DFT results

Within AM05, CdMg in P4/mmm (on the lattice of PdCd) is found to have a ρλ along the c-axis of 7.605 10⁻¹⁶ Ω m².

Within DFT (r2SCAN), SrCaRh2Ge2 in P4mm is found to have a ρλ along the c-axis of 16.54 10⁻¹⁶ Ω m².

Within DFT (r2SCAN), Ti3WRu2 in P4/mmm is found to have a ρλ along the c-axis of 14.38 10⁻¹⁶ Ω m².

Within DFT (r2SCAN), Ru2YLaSi2 in P4mm is found to have a ρλ along the c-axis of 16.17 10⁻¹⁶ Ω m².

Within DFT (r2SCAN), Ru2LaGeSi in I4mm (on the lattice of LaCo2GeSi) is found to have a ρλ along the c-axis of 9.898 10⁻¹⁶ Ω m².

Within DFT (r2SCAN), Sn3PdSr in I4mm is found to have a ρλ along the c-axis of 25.84 10⁻¹⁶ Ω m².

Ru2Sc3Mg in P4/mmm was studied in DFT-PBEsol, where its ρλ along the c-axis equals 11.14 10⁻¹⁶ Ω m².

CuRu2 in R32 (on the lattice of Ru2Pt) was studied in DFT-PBEsol, where its ρλ along the c-axis equals 9.918 10⁻¹⁶ Ω m².

Within DFT (r2SCAN), Zn3La2Sc in P4/mmm is found to have a ρλ along the c-axis of 25.40 10⁻¹⁶ Ω m².

Within DFT (r2SCAN), BaCaCu2Ga2 in P-3m1 is found to have a ρλ along the c-axis of 83.25 10⁻¹⁶ Ω m².

Within DFT (r2SCAN), Al3IrCa in I4mm is found to have a ρλ along the c-axis of 11.71 10⁻¹⁶ Ω m².

Within DFT-PBEsol, Au2PtMg3 in P4/mmm is found to have a ρλ along the c-axis of 12.25 10⁻¹⁶ Ω m².